Simulation summary

r2SCAN predicts that SiBC2 [P-4m2] has a root-mean-square Fermi velocity of 6.98 10⁵ m/s, a plasma frequency along a of 6.91 eV, a plasma frequency along b of 6.91 eV and a plasma frequency along c of 5.58 eV. r2SCAN gives CaNb4O8 [Cm] a root-mean-square Fermi velocity of 2.38 10⁵ m/s, a plasma frequency along a of 1.84 eV, a plasma frequency along b of 1.13 eV and a plasma frequency along c of 1.88 eV. r2SCAN gives Ti4C3 [C2/m] a root-mean-square Fermi velocity of 3.86 10⁵ m/s, a plasma frequency along a of 4.38 eV, a plasma frequency along b of 3.49 eV and a plasma frequency along c of 2.56 eV. r2SCAN predicts that VCoB3 [Cmcm] has a root-mean-square Fermi velocity of 3.39 10⁵ m/s, a plasma frequency along a of 3.93 eV, a plasma frequency along b of 2.70 eV and a plasma frequency along c of 4.11 eV. r2SCAN predicts that LuTe2 [P-3m1] has a root-mean-square Fermi velocity of 5.26 10⁵ m/s, a plasma frequency along a of 4.29 eV, a plasma frequency along b of 4.29 eV and a plasma frequency along c of 3.48 eV. r2SCAN predicts that Mg2SbN [Cmcm] has a root-mean-square Fermi velocity of 7.62 10⁵ m/s, a plasma frequency along a of 7.52 eV, a plasma frequency along b of 1.32 eV and a plasma frequency along c of 4.44 eV. r2SCAN gives TaSi2 [Fddd] a root-mean-square Fermi velocity of 6.19 10⁵ m/s, a plasma frequency along a of 3.18 eV, a plasma frequency along b of 4.75 eV and a plasma frequency along c of 3.83 eV. r2SCAN predicts that LuHf3C4 [Cmmm] has a root-mean-square Fermi velocity of 7.10 10⁵ m/s, a plasma frequency along a of 5.22 eV, a plasma frequency along b of 5.12 eV and a plasma frequency along c of 5.25 eV. r2SCAN gives L12 TiZn3 a root-mean-square Fermi velocity of 3.68 10⁵ m/s, a plasma frequency along a of 3.81 eV, a plasma frequency along b of 3.81 eV and a plasma frequency along c of 3.81 eV. r2SCAN gives Pd4SnAs [Pnma] a root-mean-square Fermi velocity of 5.44 10⁵ m/s, a plasma frequency along a of 3.89 eV, a plasma frequency along b of 3.45 eV and a plasma frequency along c of 3.56 eV. r2SCAN gives Au3Sn [Pm-3m] a root-mean-square Fermi velocity of 10.73 10⁵ m/s, a plasma frequency along a of 7.28 eV, a plasma frequency along b of 7.28 eV and a plasma frequency along c of 7.28 eV. r2SCAN gives CuAu2Zn3 [P-3m1] a root-mean-square Fermi velocity of 13.57 10⁵ m/s.